Simulation summary

According to HSE06, monoclinic (P21/c) Hf0.5Zr0.5O2 with La on 3.12% and Al on 3.12% of cation sites and compensating vacancies on 1.56% of O sites (fully relaxed Hf15Zr15LaAlO63 supercell, one special quasi-random structure) (remark: not checked against measurements) has a theoretical band gap (counting any defect levels) of 5.1 eV. At the HSE06 level, W on Ga's site in GaAl7N8 (Cm) (an ordered alloy, with the pure elements as reservoirs) (remark: a hybrid suits this metal reservoir poorly; not checked against measurements) shows a defect formation energy at mid-gap of 3.33 eV, a most stable charge state with the Fermi level at midgap of 1 e, a formation energy (charge +3, Fermi level at VBM) of -3.08 eV, a formation energy (charge +2, Fermi level at VBM) of -1.48 eV, a formation energy (charge +1, Fermi level at VBM) of 0.72 eV and a formation energy (charge 0, Fermi level at VBM) of 4.71 eV. According to r2SCAN-D4//ωB97X-D3(BJ), the gas-phase dissociative electron attachment e⁻ + Hf(NMe2)3(OEt) → Hf(NMe2)2(OEt) + NMe2⁻ (remark: not checked against measurements) has a reaction threshold energy from thermochemistry at 0 K of 3.42 eV. According to r2SCAN, an In atom (bonded to 5 O; to 6 O without the defect; 2.63 Å from the defect) at interstitial H (charge +1; as a hydroxyl; nearest metals In at 2.6 Å, In at 2.7 Å, In at 2.8 Å, In at 2.9 Å and In at 3.0 Å) in amorphous In-Ga oxide (In:Ga = 3:1) (remark: such values missed their lab check, which had only other elements; a learned potential made the glass; includes a lasting rearrangement of the glass) has a ¹¹⁵In nuclear quadrupole coupling constant (C_Q) of 223 MHz and a η (EFG) of 0.70. According to ωB97M-V//PBE0-D3(BJ), the gas-phase reaction BiH2(NHMe) → BiH + MeNH2 (remark: not checked against measurements; the products need a change of spin) has a single-step enthalpy barrier at 298 K of 150.8 kJ mol⁻¹, a GTS − G_reactants at 298 K and 1 bar, single step of 151 kJ mol⁻¹, a GTS − G_reactants at 500 K and 1 bar, single step of 151 kJ mol⁻¹ and a GTS − G_reactants at 700 K and 1 bar, single step of 152 kJ mol⁻¹. According to r2SCAN, a Zn atom (bonded to 4 O; 3.46 Å from the defect) at interstitial H (charge -1; as a hydroxyl; nearest metals Ga at 2.5 Å, Zn at 2.6 Å, Zn at 2.6 Å, In at 2.6 Å and Zn at 2.7 Å) in amorphous indium gallium zinc oxide with an atomic ratio of In:Ga:Zn = 1:1:4 (remark: such values missed their lab check; a learned potential made the glass; it may ionize in a larger cell; metals trap two of the electrons, and in HSE06 such forms are almost never as stable as charge +1; the sign means little, as η is near 1) has a nuclear quadrupole coupling constant C_Q of ⁶⁷Zn of -17.7 MHz and a η (EFG) of 0.95. According to HSE06 (partly with r2SCAN force constants) + T-matrix and Boltzmann transport, a Si substitutional on Ga in gallium monophosphide (q = +1, n_def = 1 × 10²⁰ cm⁻³, no scattering by free carriers) (remark: the same calculation in r2SCAN missed its lab check on dopants that give free carriers; the defect's scattering is probably a little low) has a lattice thermal conductivity suppression (1 − κL/κL,0) at 300 K of 32 % and a defect contribution to the thermal resistivity at 300 K of 4.1 m K/kW. At the LAK on r2SCAN geometries level, an O atom (bonded to 2 In, 1 Ga and 2 Zn; 3.97 Å from the defect) at interstitial H (charge -1; as H on metal; nearest metals Ga at 1.6 Å, Ga at 2.4 Å, In at 2.4 Å, Zn at 2.5 Å and Zn at 3.2 Å) in amorphous indium gallium zinc oxide with an atomic ratio of In:Ga:Zn = 1:1:2 (remark: such values missed their lab check; a learned potential made the glass; usually not the lowest form at this charge) shows a ¹⁷O NMR quadrupolar coupling parameter C_Q of 2.11 MHz. According to HSE06-D3(BJ)//r2SCAN+rVV10, the reaction AlH* + F* + SiH4(g) → AlH2* + SiH3F(g) at a top Al atom (originally bonded to 5 F) on amorphous AlF3 (1.39 nm² cell) (remark: not checked against measurements; a state may be metastable; one site of one small amorphous model) has a reaction energy of the ligand's uptake of 1.02 eV. According to BEEF-vdW on rev-vdW-DF2 geometries, an ordered monolayer of the phosphonic acid C4H11O3P (R-PO(OH)2 → RPO3H* + ½ H2, R = butyl) on bare Mo(110) (4.77 molecules per nm², 1 per cell) (remark: not checked against measurements) has a ΔE_rxn per molecule (vs uncoated surface + gas, negative if favourable) of -2.49 eV and a work function of the bare surface of 4.79 eV. According to transition-state theory on r2SCAN+rVV10 (no better than guessing on published processes), the initial uptake of MoO2Cl2 after the inhibitor (dimethylamino)trimethylsilane (100 Pa; a full layer wherever it stays) on TiC(100) (bare) versus OH-terminated a-HfO2 at 6.7 per nm² (P_prec = 10 Pa) (remark: this method missed its lab check on sticking probabilities; first steps on ideal surfaces, not a film's selectivity; one patch of a glass that a learned potential made; this approach missed its lab check on selectivity) has a lg of the uptake rate on TiC(100) relative to that on HfO2, at 250 °C of 2.0. According to PBE0-D3(BJ)//ωB97X-D3(BJ), the gas-phase reaction Hf(CH3)2Cp2 + Si(OH)(OSiH3)3 → Hf(OSi(OSiH3)3)(CH3)Cp2 + CH4 (second reactant: a molecular model of a lone silanol; surface modeled: silica) (remark: not checked against measurements) has a heat of reaction ΔH at 298 K of -206.9 kJ mol⁻¹.